DFT results

Within PBEsol, a gold dopant on a nickel site (site 2 of 3) in Ba6Ni5O15 in No. 155 (1 in 5) (remark: doubtful) is found to have a calculated width of the largest electronic gap close to E_F of 0.322 eV.